With r2SCAN+U+rVV10, we obtain for FeMnCl5 (C2/c) a manganese 3d occupation number per atom of 5.2, an occupied Mn 3d band center relative to the valence band maximum of -3.36 eV, an iron 3d occupation number per atom of 5.9, an occupied Fe 3d band center relative to the valence band maximum of -6.47 eV, a chlorine 3p occupation number per atom of 5.6 and an occupied Cl 3p band center relative to the valence band maximum of -2.81 eV.